DFT results

CuNiSi [P6̄2m, no. 189] by r²SCAN -> atomic volume 11.8 Å3/atom
Cs2NiP2 [Cmcm] by PBE -> atomic volume 31.0 Å3/atom